DFT results

We ran harmonic transition-state theory on RPBE//rev-vdW-DF2 on the ligand-elimination step Mo(CH<sub>2</sub>CHCH<sub>2</sub>)* + O* → Mo* + CH<sub>2</sub>CH(CH<sub>2</sub>)O* on Mo(110) (remark: only an estimate, as no saddle converged) and found that its base-10 logarithm of the per-site forward rate constant in s⁻¹ at 200 °C and unit coverages is -8.7, its base-10 logarithm of the per-site forward rate constant in s⁻¹ at 300 °C and unit coverages is -4.8, its base-10 logarithm of the per-site forward rate constant in s⁻¹ at 400 °C and unit coverages is -2.1 and its log₁₀(k_−1/s⁻¹), reverse step, per site with θ = 1 for each reacting adsorbate, T = 300 °C is 11.0.